Q: What does hybrid DFT (HSE06) give for AgCuZrS3 [Cmcm]?
A: The computed minimum direct band gap is 1.40 eV and the computed fundamental gap including spin–orbit effects is 1.40 eV.

Q: What does DFT (r2SCAN) give for Mg2 Sr1 Zn3 [Cmcm]?
A: The cell volume per atom is 22.4 Å³/atom.